Calculated properties

InGaZnO4 in a low-density amorphous state at 5.53 g/cm³, O atom (bonded to 4 In; 3.56 Å from the defect) at interstitial H (charge -1; as a hydroxyl; nearest metals Zn at 2.4 Å, Ga at 2.4 Å, Ga at 2.5 Å, Ga at 2.6 Å and In at 2.7 Å) | r2SCAN (remark: not checked against measurements; a learned potential made the glass; metals trap two of the electrons, and in HSE06 such forms are almost never as stable as charge +1; includes a lasting rearrangement of the glass; without the cell's charged background, about 0.2 eV higher per unit of positive charge; with the core hole its sign may differ) | initial-state O 1s core-level shift (CLS) from the mean O binding energy in the defect-free film 0.19 eV | initial-state contribution to the O 1s binding energy shift, referenced to the same atom with no defect present -0.03 eV